Task: estimate the r²SCAN result for O8 P2 Rb1 Ta1 (C2/m).
Answer: average electron effective mass 1.60 m_e

Task: estimate the r²SCAN result for calcium acetylide (CaC2) (Immm).
Answer: average electron effective mass 0.64 m_e

Q: What does r²SCAN give for Ag3 S8 Sn1 Y3 (R-3m)?
A: The average electron effective mass is 0.45 m_e.

Q: What does r2SCAN+rVV10 give for Ag1 Br4 Cs1 Tl2 (Cmcm)?
A: The average electron effective mass is 0.77 m_e.

Q: What does r2SCAN+U+rVV10 give for CrI2·2H2O (C2/m)?
A: The average electron effective mass is 1.60 m_e.

Q: What does r²SCAN give for Ac4 La1 N5 (I4)?
A: The average electron effective mass is 0.34 m_e.

Q: What does r2SCAN+U+rVV10 give for Co9FeO20 (P-1)?
A: The average electron effective mass is 29.00 m_e.

Q: What does r²SCAN give for marcasite-type FeP2 (Pnnm)?
A: The average electron effective mass is 1.20 m_e.